First-principles data

Crystal; Symmetry; System; Functional; Mean density of states in a window of roughly ±0.2 eV centred on E_F [states/eV per atom]; Energy difference ΔE with respect to the unstrained lattice [meV/atom]; Average in-plane stress (tensile positive) [GPa]
ThCr2Si2-type SrCo2Si2; I4/mmm; -0.5% biaxial strain in the (001) plane; SOGGA; 0.427; 0.532; -1.108